Simulation summary

According to r²SCAN, Ti GB diffusion in bcc W (along the Σ3(111)[1-10] STGB) (remark: this method missed its lab check) has a migration barrier of the Ti_W–V_W complex in the [1-10] direction of 1.95 eV, a migration barrier of the Ti_W–V_W complex in the [11-2] direction of 1.95 eV, a titanium interstitial or interstitialcy migration barrier in the [1-10] direction of 1.67 eV and a titanium interstitial or interstitialcy migration barrier in the [11-2] direction of 1.67 eV.